We ran r2SCAN+rVV10 on one tantalum atom on an unsupported, defect-free monolayer of 1H-MoS2 (remark: this method missed its lab check) and found that its relative energy of the permeation transition state (reference: isolated atom) is -1.24 eV and its E_TS for penetration vs. bulk Ta is 7.07 eV.
We ran scalar-relativistic PBE0 on the bromine–xenon neutral-atom pair in isolation (lowest electronic state found, classical scattering by the repulsive part of the potential, by centre-of-mass energy) (remark: not checked against measurements) and found that its cross section for momentum transfer at an energy of 100 eV is 5.59 Å², its cross section for momentum transfer at an energy of 300 eV is 3.39 Å², its cross section for momentum transfer at an energy of 1000 eV is 1.83 Å² and its cross section for momentum transfer at an energy of 3000 eV is 0.952 Å².
We ran optB88-vdW//rev-vdW-DF2 on SiCl2I adsorbed on the (110) facet of Mo3Si with Si as the terminating layer (remark: the same calculation in rev-vdW-DF2 missed its lab check) and found that its ΔE_form (ref. HCl(g), SiH4(g), HI(g), H2(g)) is -4.06 eV.
When the reaction O-H* + Ru(dmpd)2 → O-Ru(dmpd)* + Hdmpd (Ru(dmpd)2 = bis(2,4-dimethylpentadienyl)ruthenium) on Cu2O(100) with 5.6 bridging OH/nm² (model of native copper oxide) (1.43 nm² cell, gas at 10 Pa) is calculated with transition-state theory on HSE06-D3(BJ)//r2SCAN+rVV10 (remark: not checked against measurements), the E_a,des of the gaseous product at 250 °C (Arrhenius) is 0.75 eV and the base-10 logarithm of the product desorption rate constant in s⁻¹ at 250 °C is 12.2.